[DFT-r2SCAN] BaSbAs2 (C2/m), at 1 GPa: maximum distance from As to its first-shell neighbors = 2.641 Å, relative volume variation = -2.627 %
[GFN1-xTB (tight binding)] orthorhombic zirconium niobium molybdenum sulfide Zr2NbMoS8 (Imm2): mean density of states in a window of roughly ±0.4 eV centred on EF = 0.582 states/eV per atom